{"compound": "Cl1 O4 Rb1", "space_group": "P6₂22", "method": "G₀W₀@r²SCAN", "calculated G0W0 band gap [eV]": 9.84}
{"compound": "Ba1 In2 Te4", "space_group": "I4̄", "method": "r²SCAN+rVV10", "formation energy per atom [eV/atom]": -0.90}
{"compound": "K3TlTiO2F4", "space_group": "I4mm", "method": "r²SCAN+rVV10", "formation energy per atom [eV/atom]": -2.86}
{"compound": "tetragonal PtS", "method": "r²SCAN+rVV10", "shear elastic modulus [GPa]": 34, "tensile modulus [GPa]": 94.8}